compound & symmetry & case & functional & remark & result \\
\hline
a-SiOₓ (x = 1.75, Si₄₀O₇₀ model) & - & reaction Si-Si + HCl → Si-Cl + H-Si of one molecule with one Si-Si bond, attack on Si bonded to 3 O and 1 Si at one representative 2.29 Å bond, displacing Si bonded to 3 O and 1 Si at 108°, 109° and 111° to the breaking bond & PBE0-D3(BJ) on r²SCAN+rVV10 geometries & the glass is a bond-switching model & theoretical E_g(Γ) before the molecule arrives 6.37 eV; theoretical E_g(Γ) of the cell in the reactant complex 6.39 eV; theoretical zone-centre energy gap of the cell at the reaction's saddle point 5.52 eV; theoretical zone-centre energy gap of the cell at the product geometry 6.49 eV \\
CH₃OH adsorbate on Ir(111) predosed with 1.9 hfac per square nanometre & - & 1.61 nm² cell, hfac: hexafluoroacetylacetonate & RPBE//rev-vdW-DF2 & the same calculation in rev-vdW-DF2 missed its lab check on clean surfaces & binding energy to the surface (negative if bound) 0.27 eV \\
adsorbate-free InN(11-20) & - & reaction H2O(g) → OH* + H* (dissociative adsorption; OH goes to the In atom and H to the N atom) at two bonded surface atoms (bare In and bare N), cell cross-section 1.40 nm² parallel to the surface & transition-state theory on RPBE//r²SCAN+rVV10 & r2SCAN+rVV10 missed its lab check on barriers; a higher saddle may lie on the way & lg(r/s⁻¹) per free surface site, gas → TS, 1 Torr, 550 °C 2.5; lg(r/s⁻¹) per free surface site, gas → TS, 1 Torr, 700 °C 2.6; lg(k/s⁻¹), adsorbed state → TS, at 400 °C 7.8; lg(k/s⁻¹), adsorbed state → TS, at 550 °C 8.9; lg(k/s⁻¹), adsorbed state → TS, at 700 °C 9.6 \\
amorphous In-Zn-O with In:Zn = 5:1 & - & O atom (bonded to 4 In at 2.05 to 2.28 Å), pristine structure from quench run 6 & r²SCAN with semicore states & such values missed their lab check; a learned potential made the glass & electric quadrupole coupling constant C_Q of the O-17 nucleus 1.99 MHz \\
ZnO (zinc oxide) & - & rhodium atom occupying a zinc lattice site, charge +2, spin 1/2, about Cs symmetry, nucleus: Zn with 4 O at 1.94 to 2.06 Å, 3.42 Å from the atom with the most spin, mean of 2 alike & PBEsol on HSE06 geometries & - & ⁶⁷Zn quadrupolar coupling constant C_Q 21.6 MHz; local spin population from Voronoi analysis 0.008 electrons \\
ferroelectric Pca2_1 ZrO₂(001) film sandwiched between Ti-terminated TiN(111) electrodes under short-circuit conditions & - & 8 cation planes thick, rock-salt TiN strained to fit the film, abrupt single-domain model, polarization counted from cubic fluorite, with 1/2 N added for each outermost cation at its top interface, polarized away from the top interface & PBEsol on r²SCAN+rVV10 geometries & not checked against measurements; includes any change in the interface's reconstruction & energy relative to the stoichiometric interface (N₂ reference at 0 K, uncorrected) -3.44 eV per N added \\
gaseous Ge(OH)(iPr-amd) & - & name: (N,N'-diisopropylacetamidinato)(hydroxo)germanium & binary-encounter-Bethe (BEB) theory on G0W0 levels//ωB97X-D3(BJ) & not checked against measurements & total electron impact ionisation cross-section at 10 eV 0.672 Å²; total electron impact ionisation cross-section at 12 eV 1.74 Å²; total electron impact ionisation cross-section at 15 eV 4.83 Å²; total electron impact ionisation cross-section at 20 eV 12.0 Å²; total electron impact ionisation cross-section at 30 eV 22.3 Å²; total electron impact ionisation cross-section at 50 eV 30.9 Å² \\
SnO₂ (P42/mnm) doped on the Sn site at an atomic ratio Se/(Se+Sn) of 4.17% (1.1×10²¹ cm⁻³) & - & periodic array of neutral dopants, at the undoped r2SCAN lattice, site symmetry mmm & DFT (r2SCAN) & not checked against measurements & average Se nearest-neighbor distance 2.041 Å; shortest bond length around Se 2.034 Å; maximum Se–ligand bond length 2.044 Å; deviation of the selenium position from the ideal site 0.00 Å; average bond length of the replaced host atom before doping 2.064 Å \\
bilayer of a-HfO₂ on top of a-InGaZn₄O₇ & - & O atom (bonded to 2 Zn at 1.97 to 2.04 Å and 1 In at 2.05 Å; 2.8 Å from the defect's centre; 5.5 Å into the amorphous InGaZn4O7 from the interface) at an O vacancy (charge +2; 5.5 Å into the amorphous InGaZn4O7 from the interface) in a stack & PBEsol ΔSCF on HSE06 geometries & atoms' shifts narrowly missed their lab check; one small model of the interface; includes a wider rearrangement of the stack & ΔBE(O 1s) vs. the interior mean of defect-free amorphous InGaZn₄O₇ 0.22 eV; initial-state contribution to the O 1s core-level shift relative to the mean line position inside defect-free amorphous InGaZn₄O₇ 0.38 eV; screening contribution to the O 1s binding-energy shift with respect to the average inside the a-InGaZn₄O₇ without the defect -0.16 eV \\
hydroxylated MgO(111), with 13.1 bridging OH per nm² & - & Cl atom (no bond to the surface; accepting 3 H bonds from O; one of 2 alike) of reacted SiH2Cl2 (split into SiH2 (on O) and 2 × Cl (with no bond to the surface)), coverage 1.09 per nm² & r²SCAN ΔSCF on r²SCAN+rVV10 geometries & its lab check passed, but had no case like this; other products may be lower & Cl 2p3/2 BE (vs. E_vac of the adsorbate-free surface, one-point calibration to experiment) 200.14 eV \\
pristine monoclinic ZrO₂(-111) & - & surface O atom (bonded to 2 Zr, and to B of the adsorbate; level with the adsorbate-free surface's top heavy atom) beside intact adsorbed BF3, adsorbed at an areal density of 0.75/nm² & r²SCAN+rVV10 & - & length of the shortest oxygen–zirconium bond 2.09 Å; longest O–Zr bond length 2.20 Å; interatomic distance of the O-B bond (substrate to adsorbate) 1.41 Å \\
β-Ga2O3 & C2/m & Be on Ga's site next to Zr on Ga's site, charge 0, on the Ga site with 4 O at 1.84 to 1.87 Å and the Ga site with 6 O at 1.94 to 2.08 Å & DFT (r2SCAN) & - & net Bader charge of one oxygen atom located 2.9 Å from the centre of the defect -1.41 e; net Bader charge of one oxygen atom located 3.1 Å from the centre of the defect -1.33 e; net Bader charge of one oxygen atom located 3.2 Å from the centre of the defect -1.34 e; net Bader charge of one oxygen atom located 3.8 Å from the centre of the defect -1.33 e; q_Bader(Ga) averaged over 2 atoms 3.9 Å from the defect center 1.91 e; net Bader charge of one gallium atom located 4.1 Å from the centre of the defect 1.99 e \\